DFT-HSE06 run on ordered SrMg0.5Zn0.5 [No. 65] finished: average volume per atom = 34 Å3/atom